crystal, theory, shortest distance across [Å]
film of F-43m GaP (110) on P3221 SiO2 (10-10), r2SCAN+rVV10, 1.85